DFT results

| formula | symmetry | theory | enthalpy of formation [eV atom⁻¹] |
|---|---|---|---|
| VSi$_{2}$C$_{2}$Sn | P3m1 | rev-vdW-DF2 | 0.23 |